With RPBE//rev-vdW-DF2, we obtain for the reaction NH3* → NH2* + H* on Mo(321) precovered with 9.0 C per nm² (1.11 nm² cell) (remark: the surface itself rearranges; the layer rearranges into a higher form than its reference, and a lower one may exist; the search may have missed a lower arrangement of the layer; may include a further rebuilding of the surface) a reverse activation energy relative to the separately adsorbed products of 1.52 eV.